Computed values

When hexagonal TiSc3B8 [P6/mmm] is calculated with r2SCAN with the coupling to phonons, the electronic specific heat coefficient γ calculated with r2SCAN is 8.91 mJ/(mol K²).
When hexagonal W2ScC3 [P6_3/mmc] is calculated with r2SCAN with the coupling to phonons, the electronic specific heat coefficient γ calculated with r2SCAN is 10.38 mJ/(mol K²).
When rhombohedral BeCo3Si4 [R-3m] is calculated with r2SCAN with the coupling to phonons, the electronic specific heat coefficient γ calculated with r2SCAN is 11.17 mJ/(mol K²).
When monoclinic Rh2PaY2 [C2/c] is calculated with r2SCAN with the coupling to phonons, the electronic specific heat coefficient γ calculated with r2SCAN is 21.00 mJ/(mol K²).
We ran r2SCAN with the coupling to phonons on Ta2Nb2In [I4/mmm] and found that its electronic specific heat coefficient γ calculated with r2SCAN is 14.03 mJ/(mol K²).
We ran r2SCAN with the coupling to phonons on tetragonal Pt2YB2C [I4/mmm] and found that its electronic specific heat coefficient γ calculated with r2SCAN is 12.82 mJ/(mol K²).
We ran r2SCAN with the coupling to phonons on monoclinic Zr5O2 [C2/c] and found that its electronic specific heat coefficient γ calculated with r2SCAN is 7.18 mJ/(mol K²).
We ran r2SCAN with the coupling to phonons on monoclinic Bi2La [C2/m] and found that its electronic specific heat coefficient γ calculated with r2SCAN is 4.06 mJ/(mol K²).
We ran r2SCAN with the coupling to phonons on trigonal Al3Ca3SrSi5 [P3m1] and found that its electronic specific heat coefficient γ calculated with r2SCAN is 17.70 mJ/(mol K²).
We ran r2SCAN with the coupling to phonons on orthorhombic RhTc8Ge [Amm2] and found that its electronic specific heat coefficient γ calculated with r2SCAN is 27.58 mJ/(mol K²).
When trigonal Zr2ScN3 [P-3m1] is calculated with r2SCAN with the coupling to phonons, the electronic specific heat coefficient γ calculated with r2SCAN is 6.18 mJ/(mol K²).
We ran r2SCAN with the coupling to phonons on RaAu [Pm-3m] and found that its electronic specific heat coefficient γ calculated with r2SCAN is 6.57 mJ/(mol K²).
When Sc3O2N [P-3m1] is calculated with r2SCAN with the coupling to phonons, the electronic specific heat coefficient γ calculated with r2SCAN is 7.25 mJ/(mol K²).
We ran r2SCAN with the coupling to phonons on orthorhombic Zn2Pr [Imma] and found that its electronic specific heat coefficient γ calculated with r2SCAN is 10.79 mJ/(mol K²).
When orthorhombic NiLa3 [Pnma] is calculated with r2SCAN with the coupling to phonons, the electronic specific heat coefficient γ calculated with r2SCAN is 16.10 mJ/(mol K²).
We ran r2SCAN with the coupling to phonons on cubic Hf3ScN4 [Pm-3m] and found that its electronic specific heat coefficient γ calculated with r2SCAN is 7.87 mJ/(mol K²).
We ran r2SCAN with the coupling to phonons on rhombohedral Rb2Fr2Se [R-3m] and found that its electronic specific heat coefficient γ calculated with r2SCAN is 6.95 mJ/(mol K²).
When tetragonal Al2Zn2Nd [I4/mmm] is calculated with r2SCAN with the coupling to phonons, the electronic specific heat coefficient γ calculated with r2SCAN is 4.16 mJ/(mol K²).
We ran r2SCAN with the coupling to phonons on HoRuAsO [P4/nmm] and found that its electronic specific heat coefficient γ calculated with r2SCAN is 2.64 mJ/(mol K²).
When trigonal HfTeS [P-3m1] is calculated with r2SCAN with the coupling to phonons, the electronic specific heat coefficient γ calculated with r2SCAN is 1.70 mJ/(mol K²).
When orthorhombic Mo3C2 [Pmn2_1] is calculated with r2SCAN with the coupling to phonons, the electronic specific heat coefficient γ calculated with r2SCAN is 10.67 mJ/(mol K²).
We ran r2SCAN with the coupling to phonons on monoclinic Hf5O2N5 [C2/m] and found that its electronic specific heat coefficient γ calculated with r2SCAN is 2.97 mJ/(mol K²).
When hexagonal Ga3Zr3Hf2 [P6_3/mcm] is calculated with r2SCAN with the coupling to phonons, the electronic specific heat coefficient γ calculated with r2SCAN is 34.32 mJ/(mol K²).
When tetragonal Sn2HgCu5Te4Se4 [P-42m] is calculated with r2SCAN with the coupling to phonons, the electronic specific heat coefficient γ calculated with r2SCAN is 12.27 mJ/(mol K²).